Crystal, Symmetry, Functional, Remark, ΔH_mix relative to Hf3N2O3 (Cmcm) and Ge3N2O3 (Cmcm) [meV per atom]
Hf3Ge3N4O6, #38, DFT-LDA, doubtful: it includes the strain energy of another functional's geometry, 109.0
HfGe5N4O6, #8, MACE-MPA-0+D3(BJ) (machine-learned potential), doubtful: the cell and its end members may not have kept one structure, 88.03